crystal  case  theory  remark  result
3R-stacked bilayer WSe<sub>2</sub> (AbA BcB)  with +2% biaxial strain applied, stacking notation starts at the bottom, capitals mark anions  rev-vdW-DF2 with spin-orbit coupling  not checked against measurements  valence band maximum relative to the vacuum above (at Γ) -5.104 eV; share of the valence band maximum on layer 1 from the bottom 46 %; share of the valence band maximum on layer 2 from the bottom 54 %; conduction band minimum relative to the vacuum above (at K) -4.128 eV; share of the conduction band minimum on layer 1 from the bottom 100 %; share of the conduction band minimum on layer 2 from the bottom 0.00 %
antiparallel bilayer of MoS2 in AbA CbC stacking  stacking notation starts at the bottom, capitals mark anions  rev-vdW-DF2 with spin-orbit coupling  not checked against measurements  valence band maximum relative to the vacuum above (at Γ) -5.743 eV; share of the valence band maximum on layer 1 from the bottom 50 %; share of the valence band maximum on layer 2 from the bottom 50 %; conduction band minimum relative to the vacuum above (at 0.53 of the way from Γ to K) -4.424 eV; share of the conduction band minimum on layer 1 from the bottom 50 %; share of the conduction band minimum on layer 2 from the bottom 50 %
5-layer stack of BN in Ab Bc Ca Ac Ba stacking  stacking notation starts at the bottom, capitals mark anions  LDA  not checked against measurements  valence band maximum relative to the vacuum above -5.989 eV; conduction band minimum relative to the vacuum above -2.173 eV
3R-stacked bilayer WS<sub>2</sub> (AbA BcB)  vertical pressure P<sub>z</sub> = 2 GPa, site labels in bottom-up order, uppercase anions  r2SCAN+rVV10  not checked against measurements  valence band maximum relative to the vacuum above (at Γ) -5.430 eV; share of the valence band maximum on layer 1 from the bottom 46 %; share of the valence band maximum on layer 2 from the bottom 54 %; conduction band minimum relative to the vacuum above (at K) -4.092 eV; share of the conduction band minimum on layer 1 from the bottom 100 %; share of the conduction band minimum on layer 2 from the bottom 0.00 %